| compound | space group | system | method | volume per atom [Å³/atom] |
|---|---|---|---|---|
| Sc3GaN2 | P63/mmc | - | r²SCANh | 14.2 |
| scandium bismuth telluride (Sc$_{4}$Bi$_{3}$Te) | #221 | - | r2SCAN | 26.8 |
| magnesium zirconium trioxide | #161 | - | r²SCAN+rVV10 | 11.4 |
| scandium nitride (Sc$_{3}$N$_{2}$) | #12 | - | r2SCAN | 14.0 |
| calcium cobalt niobium oxide (Ca$_{2}$CoNbO$_{6}$) | #14 | - | r²SCAN+U | 11.0 |
| uranium iridium germanide (UIrGe$_{2}$) | #71 | - | r2SCAN | 19.3 |
| lanthanum magnesium nickel oxide (La$_{2}$MgNiO$_{6}$) | #148 | - | r²SCAN+U+rVV10 | 11.3 |
| Hf20Ir11 | Amm2 | no spin | r2SCAN | 19.3 |
| erbium nickel boride (Er$_{2}$Ni$_{5}$B$_{4}$) | #12 | - | r2SCAN | 11.6 |
| PbCd24Be7O32 | Cm | - | HSE06 | 13.6 |
| strontium titanium oxide (Sr$_{5}$Ti$_{5}$O$_{13}$) | #2 | - | r2SCAN | 13.1 |
| KAuBr3 | Pm-3m | - | r2SCAN | 30.5 |
| FeCo7 | P-6m2 | - | r2SCAN | 10.8 |
| Co2Ir | Cmcm | - | r²SCAN+rVV10 | 12.1 |
| scandium tantalum nitride (ScTa$_{3}$N$_{6}$) | #11 | - | r2SCAN | 10.9 |
| rhodium tin antimonide (Rh$_{2}$SnSb) | #26 | - | r2SCAN | 18.6 |
| Li2PdSb | F-43m | - | r²SCAN+rVV10 | 15.8 |
| lanthanum scandium telluride (LaScTe$_{3}$) | #62 | - | HSE06 | 30.2 |
| SrPr4Sn15 | P4/mmm | - | OFR2 | 26.6 |
| magnesium bismuthate | #136 | - | r²SCAN+rVV10 | 12.6 |
| Nb2PdTe6 | C2/m | - | vdW-DF3-opt2 | 26.0 |
| Sc8Zr24Si | P4/mmm | no spin | r2SCAN | 23.4 |
| intermetallic ThZn$_{3}$Ga | #107 | - | r2SCAN | 18.6 |
| H14NaO24P8Sc3 | P-1 | - | r2SCAN | 11.5 |